formula & space group & case & method & remark & result \\
\hline
clean RuAl(110) & - & C atom (bonded to H and 2 C, and to Ru of the surface; one of 2 alike) of intact adsorbed pyrrole, coverage 1.00 per nm² & r2SCAN ΔSCF on r2SCAN+rVV10 geometries & not checked against measurements & core-level C 1s binding-energy shift (relative to C bonded to H and 2 C in gaseous pyrrole, after adding the adsorbate-free surface's work function) -1.04 eV; initial-state part of the C 1s shift (relative to C bonded to H and 2 C in gaseous pyrrole, after adding the adsorbate-free surface's work function) 2.03 eV; final-state (screening) part of the C 1s shift (relative to C bonded to H and 2 C in gaseous pyrrole, after adding the adsorbate-free surface's work function) -3.07 eV \\
β-Si3N4 & P63/m & C on Si's site, charge +1, spin 1/2, about Cs symmetry, nucleus: Si with 4 N at 1.72 to 1.73 Å, 1.72 Å from the atom with the most spin & PBEsol on HSE06 geometries & the isotropic part lacks core polarization & ²⁹Si isotropic hyperfine coupling constant 23.4 MHz; ²⁹Si dipolar hyperfine coupling T (A∥ = a$_{iso}$ + 2T) 0.76 MHz \\
bare Ru(0001) & - & band of the C-H stretch of CH2 bonded to C and three Ru (the higher in wavenumber of 2 such; one mode per cell) at the reacting site before the step Et* + H* → C2H6 (earlier: C2H6 dissociates at a bond to H), 1.0 nm² cell & PBEsol & such values missed their lab check in r2SCAN+rVV10 & harmonic frequency ω 2151 cm^-1 \\
amorphous InGaZnO4 of low density (5.53 g/cm³) & - & O atom (bonded to 1 Ga and 2 Zn at 1.80 to 1.97 Å), defect-free, quenched sample 1 & LAK on r2SCAN geometries & such values missed their lab check; a learned potential made the glass; the sign means little, as η is near 1 & C_Q(¹⁷O) -4.12 MHz \\